DFT results

HSE gives Si on Mg's site in Mg3CdTe4 (P-43m) (an ordered alloy) (remark: a charge may not be stable) an emission linewidth at 300 K for electron capture by the +2 charge state of 0.37 eV.